Simulation summary

V$_{6}$Mo, (100)-cut slab, about 9 Å thick ({332} on the underlying cubic axes), with Ta for the outermost V by BEEF-vdW -> theoretical band gap E$_{g}$ 0.00 eV
Sc$_{3}$Te$_{4}$ (No. 65), La at the Sc position (site 1 of 2), 1 in 12 by DFT-r2SCAN -> D(E) averaged from about 0.4 eV below to about 0.4 eV above E$_{F}$ 0.412 states/eV per atom
YZrB$_{4}$ (No. 191) by PET-MAD-S 1.6 (machine-learned potential) -> incompressibility 150 GPa
FeCoSi (Pnma) by vdW-DF2 (remark: doubtful: it includes the strain energy of another functional's geometry) -> ΔE$_{f}$ -0.08 eV per atom
Sc$_{4}$AsSe$_{4}$ (No. 87) by DFT (LDA) -> D(E) averaged from about 0.2 eV below to about 0.2 eV above E$_{F}$ 0.326 states/eV per atom
PuO$_{2}$ (No. 225) by PBEsol+U -> maximum site-projected spin moment 4.351 μ_B
Rb$_{2}$CaBr$_{4}$ (No. 12) by PET-MAD-S 1.6 (machine-learned potential) (remark: without LO-TO splitting) -> highest-frequency Γ mode without LO–TO splitting 203 cm⁻¹
BaZn$_{3}$Ga$_{4}$ (No. 123), Pb at the Ga position, 1 in 16 by DFT-PBEsol -> substitutional energy 0.39 eV
La5PdCu2 (Fmmm), neutral Cu-on-Pd antisite, 32-atom cell, from the pure elements by PET-MAD-S 1.6 (machine-learned potential) (remark: doubtful: it relaxed to a cell whose proportions differ from the given one's by over 8%) -> E$_{form}$ 1.31 eV
Mo$_{2}$CoNi (No. 123), neutral Co-on-Mo antisite, 32-atom cell by r2SCAN+rVV10 -> D(E) averaged from about 0.4 eV below to about 0.4 eV above E$_{F}$ 0.752 states/eV per atom, spin polarisation in the vicinity of the Fermi level 13.64 %, net μ$_{spin}$ per cell 9.103 μ_B, maximum site-projected spin moment 1.738 μ_B
CsBH$_{4}$ (No. 216), (001)-oriented surface, 14.4 Å film by DFT (LDA) -> E$_{vac}$ − E$_{VBM}$ 6.53 eV
BaIrGa$_{2}$ (No. 166), (11$\bar{2}$0)-oriented surface, 8.6 Å film by DFT-r2SCAN -> E$_{surf}$ 0.99 J/m2
Ti6TlSnC2 (Fm-3m) by DFT-r2SCAN -> polycrystalline transverse sound velocity 3.269 km/s, Debye temperature derived from elastic moduli 438.9 K
Zr$_{5}$Te$_{4}$ (No. 87) by BEEF-vdW -> D(E) averaged from about 0.4 eV below to about 0.4 eV above E$_{F}$ 0.691 states/eV per atom
Sc2RhZn (Fm-3m), neutral Zn-on-Sc antisite, 32-atom cell by DFT-r2SCAN -> mean outward relaxation of the nearest neighbours around the defect -0.051 angstrom, max. displacement of host atoms 0.131 angstrom
Cd$_{4}$S$_{3}$Te (No. 8) by PET-OMAD-S+D3(BJ) (machine-learned potential) -> Debye temperature derived from elastic moduli 165.5 K
CsRbAg2HfSe4 (P2), neutral Ag vacancy (site 2 of 2), 36-atom cell, from the pure elements by TM (remark: doubtful: it includes the strain energy of another functional's geometry) -> E$_{form}$ 1.19 eV
Ti$_{2}$AlN MAX phase, Pb at the Ti position, 25% Pb by DFT-r2SCAN -> lattice constant a 3.081 angstrom, lattice constant c 15.30 angstrom, mean dopant-site bond length (CN = 3) 3.081 angstrom, volume change per atom 20.37 %
Ca$_{2}$PdAu, (110)-cut slab, about 10 Å thick, with Mg for the outermost Ca by DFT-r2SCAN -> electron work function 3.69 eV
VPd$_{2}$Zn (No. 123) by DFT-r2SCAN -> ΔE$_{f}$ -0.38 eV per atom
VO (No. 129), (001)-oriented surface, 17.9 Å film by DFT-r2SCAN -> D(E) averaged from about 0.2 eV below to about 0.2 eV above E$_{F}$ 0.790 states/eV per atom
Lu$_{2}$Te$_{3}$ (No. 148), (11$\bar{2}$0)-oriented surface, 14.6 Å film by DFT-r2SCAN -> E$_{vac}$ − E$_{VBM}$ 5.87 eV
Na$_{5}$AuBrCl$_{3}$ (No. 8) by DFT-PBEsol -> theoretical band gap E$_{g}$ 2.82 eV
HfFe5B2 (Immm), Cl substituting for B, 25% Cl by DFT-HSE06 -> net μ$_{spin}$ per cell 26.65 μ_B, maximum site-projected spin moment 2.990 μ_B